Simulation summary

transition-state theory on rev-vdW-DF2//r2SCAN+rVV10 (no better than guessing on published processes) gives the initial uptake of MoCl5 after the inhibitor trimethoxy(propyl)silane (100 Pa; a full layer wherever it stays) on bare TiN(100) versus amorphous SiO2 with 4.1 OH per nm² (precursor at 10 Pa) (remark: this method missed its lab check on sticking probabilities; first steps on ideal surfaces, not a film's selectivity; one patch of a glass that a learned potential made; the slab has a lower form; this approach missed its lab check on selectivity; uptake on SiO2 may be too low; uptake on TiN(100) may be too high) a log₁₀ of the uptake selectivity ratio, TiN(100) over SiO2, at 250 °C of 2.0, a log₁₀ of the uptake selectivity ratio, TiN(100) over SiO2, at 400 °C of 2.5 and a log₁₀ of the uptake selectivity ratio, TiN(100) over SiO2, at 550 °C of 2.8.